Computed values

r2SCAN+rVV10 run on M-GdNbO4(110)/cubic SrTe(100) interface finished: work of separation W_sep = 0.97 J/m^2, minimum distance across the interface d_min = 2.44 Å, interface dipole (ID) = -1.09 eV
r²SCAN run on ZnSe(001) with a CrB overlayer finished: interface energy E_int = 2.39 J/m^2
r2SCAN+rVV10 with HSE06 band edges run on WSTe on Mo0.5W0.5Se2 (remark: this method failed a lab check: barrier for holes) finished: hole barrier from Mo0.5W0.5Se2 into WSTe = -0.743 eV
r2SCAN+rVV10 run on monoclinic BaTi2O5(001)/orthorhombic Bi2TeO6(111) interface finished: work of separation W_sep = 0.83 J/m^2, minimum distance across the interface d_min = 2.28 Å, interface dipole (ID) = -1.34 eV